Simulation summary

[HSE06 + spin-orbit coupling] rhombohedral Lu4O9Sr3 (R32), n-type carriers: Seebeck coefficient at 600 K (doping 1e+18 per cm³) = -483 μV/K, Seebeck coefficient at 600 K (doping 1e+19 per cm³) = -288 μV/K, Seebeck coefficient at 600 K (doping 1e+20 per cm³) = -116 μV/K
[r²SCAN + spin-orbit coupling] cubic Ca6O8Pt (Fm-3m), n-type carriers: Seebeck coefficient at 600 K (doping 1e+18 per cm³) = -652 μV/K, Seebeck coefficient at 600 K (doping 1e+19 per cm³) = -454 μV/K, Seebeck coefficient at 600 K (doping 1e+20 per cm³) = -260 μV/K, Seebeck coefficient at 600 K (doping 1e+21 per cm³) = -94 μV/K
[r²SCAN + spin-orbit coupling] rhombohedral GaTe (R-3m), p-type conduction (remark: The undoped crystal's own electrons and holes change the coefficient by 10 μV/K or more up to 10¹⁸ per cm³ at 600 K and up to 10¹⁹ at 900 K, and the second set's often at heavier doping and lower temperature too. Those values, of which some even have their sign reversed, hang on the gap, and on giving electrons and holes the same relaxation time. r2SCAN usually makes a gap too narrow. HSE06 gives these bands a gap of 0.70 eV): Seebeck coefficient at 600 K (doping 1e+18 per cm³) = 200 μV/K, Seebeck coefficient at 600 K (doping 1e+19 per cm³) = 245 μV/K, Seebeck coefficient at 600 K (doping 1e+20 per cm³) = 99 μV/K
[r²SCAN + spin-orbit coupling] tetragonal BaBiFMg (P4/nmm), p-type conduction (remark: The undoped crystal's own electrons and holes change the coefficient by 10 μV/K or more up to 10¹⁸ per cm³ at 900 K, and the second set's often at heavier doping and lower temperature too. Those values hang on the gap, and on giving electrons and holes the same relaxation time. r2SCAN usually makes a gap too narrow. HSE06 gives these bands a gap of 0.90 eV): Seebeck coefficient at 600 K (doping 1e+18 per cm³) = 530 μV/K, Seebeck coefficient at 600 K (doping 1e+19 per cm³) = 333 μV/K, Seebeck coefficient at 600 K (doping 1e+20 per cm³) = 148 μV/K, Seebeck coefficient at 600 K (doping 1e+21 per cm³) = 69 μV/K
[HSE06 + spin-orbit coupling] chalcopyrite As2MgSi (I-42d), n-type carriers: Seebeck coefficient at 600 K (doping 1e+18 per cm³) = -456 μV/K, Seebeck coefficient at 600 K (doping 1e+19 per cm³) = -264 μV/K, Seebeck coefficient at 600 K (doping 1e+20 per cm³) = -124 μV/K
[r²SCAN + spin-orbit coupling] K3SiF7 (P4/mbm), electrons: Seebeck coefficient at 600 K (doping 1e+18 per cm³) = -506 μV/K, Seebeck coefficient at 600 K (doping 1e+19 per cm³) = -310 μV/K, Seebeck coefficient at 600 K (doping 1e+20 per cm³) = -133 μV/K
[r²SCAN + spin-orbit coupling] monoclinic O12Rh2Se4Sr (P2/m), n-type carriers: Seebeck coefficient at 600 K (doping 1e+18 per cm³) = -770 μV/K, Seebeck coefficient at 600 K (doping 1e+19 per cm³) = -571 μV/K, Seebeck coefficient at 600 K (doping 1e+20 per cm³) = -373 μV/K, Seebeck coefficient at 600 K (doping 1e+21 per cm³) = -179 μV/K
[HSE06 + spin-orbit coupling] tetragonal GePt3 (I4/mcm), n-type carriers: Seebeck coefficient at 600 K (doping 1e+18 per cm³) = 36 μV/K, Seebeck coefficient at 600 K (doping 1e+19 per cm³) = 35 μV/K, Seebeck coefficient at 600 K (doping 1e+20 per cm³) = 17 μV/K, Seebeck coefficient at 600 K (doping 1e+21 per cm³) = -47 μV/K
[HSE06 + spin-orbit coupling] orthorhombic Mg2O4Si (Cmc2_1), n-type carriers: Seebeck coefficient at 600 K (doping 1e+18 per cm³) = -459 μV/K, Seebeck coefficient at 600 K (doping 1e+19 per cm³) = -265 μV/K, Seebeck coefficient at 600 K (doping 1e+20 per cm³) = -101 μV/K
[HSE06 + spin-orbit coupling] Ba3CaTa2O9 (P-3m1), holes: Seebeck coefficient at 600 K (doping 1e+18 per cm³) = 809 μV/K, Seebeck coefficient at 600 K (doping 1e+19 per cm³) = 611 μV/K, Seebeck coefficient at 600 K (doping 1e+20 per cm³) = 413 μV/K, Seebeck coefficient at 600 K (doping 1e+21 per cm³) = 214 μV/K
[r²SCAN + spin-orbit coupling] CaAgBiF6 (P42nm), holes (remark: The holes are so heavy that they may hop rather than move in bands, which the calculation assumes): Seebeck coefficient at 600 K (doping 1e+18 per cm³) = 820 μV/K, Seebeck coefficient at 600 K (doping 1e+19 per cm³) = 621 μV/K, Seebeck coefficient at 600 K (doping 1e+20 per cm³) = 422 μV/K, Seebeck coefficient at 600 K (doping 1e+21 per cm³) = 220 μV/K
[r²SCAN + spin-orbit coupling] monoclinic Cl3Y2 (C2/m), p-type conduction (remark: The undoped crystal's own electrons and holes change the coefficient by 10 μV/K or more up to 10¹⁸ per cm³ at 600 K and up to 10²⁰ at 900 K, and the second set's often at heavier doping and lower temperature too. Those values, of which some even have their sign reversed, hang on the gap, and on giving electrons and holes the same relaxation time. r2SCAN usually makes a gap too narrow. HSE06 gives these bands a gap of 1.22 eV): Seebeck coefficient at 600 K (doping 1e+18 per cm³) = 564 μV/K, Seebeck coefficient at 600 K (doping 1e+19 per cm³) = 548 μV/K, Seebeck coefficient at 600 K (doping 1e+20 per cm³) = 352 μV/K, Seebeck coefficient at 600 K (doping 1e+21 per cm³) = 148 μV/K
[r²SCAN + spin-orbit coupling] orthorhombic ordered Ga0.2Al0.8Sb (Imm2), p-type conduction (remark: The undoped crystal's own electrons and holes change the coefficient by 10 μV/K or more up to 10¹⁸ per cm³ at 900 K, and the second set's often at heavier doping and lower temperature too. Those values hang on the gap, and on giving electrons and holes the same relaxation time. r2SCAN usually makes a gap too narrow. HSE06 gives these bands a gap of 1.38 eV): Seebeck coefficient at 600 K (doping 1e+18 per cm³) = 524 μV/K, Seebeck coefficient at 600 K (doping 1e+19 per cm³) = 328 μV/K, Seebeck coefficient at 600 K (doping 1e+20 per cm³) = 154 μV/K, Seebeck coefficient at 600 K (doping 1e+21 per cm³) = 54 μV/K
[HSE06 + spin-orbit coupling] Ca2AlF7 (Pnma), electrons: Seebeck coefficient at 600 K (doping 1e+18 per cm³) = -514 μV/K, Seebeck coefficient at 600 K (doping 1e+19 per cm³) = -318 μV/K, Seebeck coefficient at 600 K (doping 1e+20 per cm³) = -140 μV/K
[r²SCAN + spin-orbit coupling] orthorhombic AsLa3S6 (Cmc2_1), n-type carriers: Seebeck coefficient at 600 K (doping 1e+18 per cm³) = -706 μV/K, Seebeck coefficient at 600 K (doping 1e+19 per cm³) = -508 μV/K, Seebeck coefficient at 600 K (doping 1e+20 per cm³) = -310 μV/K, Seebeck coefficient at 600 K (doping 1e+21 per cm³) = -118 μV/K
[r²SCAN + spin-orbit coupling] orthorhombic BiO3Sc (Pnma), n-type carriers: Seebeck coefficient at 600 K (doping 1e+18 per cm³) = -752 μV/K, Seebeck coefficient at 600 K (doping 1e+19 per cm³) = -553 μV/K, Seebeck coefficient at 600 K (doping 1e+20 per cm³) = -356 μV/K, Seebeck coefficient at 600 K (doping 1e+21 per cm³) = -166 μV/K
[r²SCAN + spin-orbit coupling] orthorhombic GeNiPt2 (Fmmm), p-type conduction (remark: The undoped crystal's own electrons and holes change the coefficient by 10 μV/K or more up to 10²¹ per cm³ at 300 K, up to 10²¹ at 600 K and up to 10²¹ at 900 K, and the second set's often at heavier doping and lower temperature too. Those values, of which some even have their sign reversed, hang on the overlap, and on giving electrons and holes the same relaxation time. HSE06 gives these bands no gap): Seebeck coefficient at 600 K (doping 1e+18 per cm³) = 19 μV/K, Seebeck coefficient at 600 K (doping 1e+19 per cm³) = 20 μV/K, Seebeck coefficient at 600 K (doping 1e+20 per cm³) = 24 μV/K, Seebeck coefficient at 600 K (doping 1e+21 per cm³) = 50 μV/K
[HSE06 + spin-orbit coupling] triclinic AlGaSeTe3Zn (P1), n-type carriers: Seebeck coefficient at 600 K (doping 1e+18 per cm³) = -506 μV/K, Seebeck coefficient at 600 K (doping 1e+19 per cm³) = -314 μV/K, Seebeck coefficient at 600 K (doping 1e+20 per cm³) = -159 μV/K, Seebeck coefficient at 600 K (doping 1e+21 per cm³) = -69 μV/K
[HSE06 + spin-orbit coupling] defect chalcopyrite Ga2S4Zn, p-type conduction: Seebeck coefficient at 600 K (doping 1e+18 per cm³) = 728 μV/K, Seebeck coefficient at 600 K (doping 1e+19 per cm³) = 530 μV/K, Seebeck coefficient at 600 K (doping 1e+20 per cm³) = 334 μV/K, Seebeck coefficient at 600 K (doping 1e+21 per cm³) = 156 μV/K
[r²SCAN + spin-orbit coupling] trigonal Bi2Ge2Se5 (P-3m1), n-type carriers (remark: The undoped crystal's own electrons and holes change the coefficient by 10 μV/K or more up to 10¹⁹ per cm³ at 600 K and up to 10²⁰ at 900 K, and the second set's often at heavier doping and lower temperature too. Those values, of which some even have their sign reversed, hang on the gap, and on giving electrons and holes the same relaxation time. r2SCAN usually makes a gap too narrow. HSE06 gives these bands a gap of 0.39 eV): Seebeck coefficient at 600 K (doping 1e+18 per cm³) = 34 μV/K, Seebeck coefficient at 600 K (doping 1e+19 per cm³) = -198 μV/K, Seebeck coefficient at 600 K (doping 1e+20 per cm³) = -125 μV/K
[HSE06 + spin-orbit coupling] tetragonal In2Se4Zn (I-4), p-type conduction: Seebeck coefficient at 600 K (doping 1e+18 per cm³) = 615 μV/K, Seebeck coefficient at 600 K (doping 1e+19 per cm³) = 419 μV/K, Seebeck coefficient at 600 K (doping 1e+20 per cm³) = 234 μV/K, Seebeck coefficient at 600 K (doping 1e+21 per cm³) = 96 μV/K
[r²SCAN + spin-orbit coupling] wurtz-stannite CdLi2S4Si, n-type carriers: Seebeck coefficient at 600 K (doping 1e+18 per cm³) = -446 μV/K, Seebeck coefficient at 600 K (doping 1e+19 per cm³) = -254 μV/K, Seebeck coefficient at 600 K (doping 1e+20 per cm³) = -100 μV/K
[HSE06 + spin-orbit coupling] orthorhombic Al2Cs2O10Si3 (Fdd2), p-type conduction: Seebeck coefficient at 600 K (doping 1e+18 per cm³) = 746 μV/K, Seebeck coefficient at 600 K (doping 1e+19 per cm³) = 548 μV/K, Seebeck coefficient at 600 K (doping 1e+20 per cm³) = 350 μV/K, Seebeck coefficient at 600 K (doping 1e+21 per cm³) = 153 μV/K
[r²SCAN + spin-orbit coupling] hexagonal CuS7SnY3 (P6_3), n-type carriers: Seebeck coefficient at 600 K (doping 1e+18 per cm³) = -642 μV/K, Seebeck coefficient at 600 K (doping 1e+19 per cm³) = -444 μV/K, Seebeck coefficient at 600 K (doping 1e+20 per cm³) = -251 μV/K, Seebeck coefficient at 600 K (doping 1e+21 per cm³) = -82 μV/K
[r²SCAN + spin-orbit coupling] rhombohedral CsNdS2 (R-3m), p-type conduction: Seebeck coefficient at 600 K (doping 1e+18 per cm³) = 699 μV/K, Seebeck coefficient at 600 K (doping 1e+19 per cm³) = 501 μV/K, Seebeck coefficient at 600 K (doping 1e+20 per cm³) = 313 μV/K, Seebeck coefficient at 600 K (doping 1e+21 per cm³) = 164 μV/K
[r²SCAN + spin-orbit coupling] rhombohedral AuGaO2 (R-3m), p-type conduction (remark: The undoped crystal's own electrons and holes change the coefficient by 10 μV/K or more up to 10¹⁸ per cm³ at 300 K, up to 10²⁰ at 600 K and up to 10²⁰ at 900 K, and the second set's often at heavier doping and lower temperature too. Those values hang on the gap, and on giving electrons and holes the same relaxation time. r2SCAN usually makes a gap too narrow. HSE06 gives these bands a gap of 0.94 eV): Seebeck coefficient at 600 K (doping 1e+18 per cm³) = 80 μV/K, Seebeck coefficient at 600 K (doping 1e+19 per cm³) = 192 μV/K, Seebeck coefficient at 600 K (doping 1e+20 per cm³) = 282 μV/K, Seebeck coefficient at 600 K (doping 1e+21 per cm³) = 134 μV/K
[HSE06 + spin-orbit coupling] h-MgO (P6_3/mmc), n-type carriers: Seebeck coefficient at 600 K (doping 1e+18 per cm³) = -458 μV/K, Seebeck coefficient at 600 K (doping 1e+19 per cm³) = -263 μV/K, Seebeck coefficient at 600 K (doping 1e+20 per cm³) = -99 μV/K
[HSE06 + spin-orbit coupling] tetragonal MgMoO6Sr2, n-type carriers: Seebeck coefficient at 600 K (doping 1e+18 per cm³) = -735 μV/K, Seebeck coefficient at 600 K (doping 1e+19 per cm³) = -537 μV/K, Seebeck coefficient at 600 K (doping 1e+20 per cm³) = -341 μV/K, Seebeck coefficient at 600 K (doping 1e+21 per cm³) = -162 μV/K
[r²SCAN + spin-orbit coupling] monoclinic O2ScTeY (P2_1/m), p-type conduction: Seebeck coefficient at 600 K (doping 1e+18 per cm³) = 598 μV/K, Seebeck coefficient at 600 K (doping 1e+19 per cm³) = 401 μV/K, Seebeck coefficient at 600 K (doping 1e+20 per cm³) = 211 μV/K, Seebeck coefficient at 600 K (doping 1e+21 per cm³) = 53 μV/K
[HSE06 + spin-orbit coupling] tetragonal As2BaGe2 (P4_2mc), n-type carriers: Seebeck coefficient at 600 K (doping 1e+18 per cm³) = -568 μV/K, Seebeck coefficient at 600 K (doping 1e+19 per cm³) = -373 μV/K, Seebeck coefficient at 600 K (doping 1e+20 per cm³) = -191 μV/K, Seebeck coefficient at 600 K (doping 1e+21 per cm³) = -57 μV/K
[HSE06] triclinic CeHf7O16 (P-1), p-type conduction: Seebeck coefficient at 600 K (doping 1e+18 per cm³) = 721 μV/K, Seebeck coefficient at 600 K (doping 1e+19 per cm³) = 523 μV/K, Seebeck coefficient at 600 K (doping 1e+20 per cm³) = 323 μV/K, Seebeck coefficient at 600 K (doping 1e+21 per cm³) = 116 μV/K
[r²SCAN + spin-orbit coupling] orthorhombic Na2O6Si2Zn (Fdd2), p-type conduction (remark: The holes are so heavy that they may hop rather than move in bands, which the calculation assumes): Seebeck coefficient at 600 K (doping 1e+18 per cm³) = 857 μV/K, Seebeck coefficient at 600 K (doping 1e+19 per cm³) = 658 μV/K, Seebeck coefficient at 600 K (doping 1e+20 per cm³) = 460 μV/K, Seebeck coefficient at 600 K (doping 1e+21 per cm³) = 263 μV/K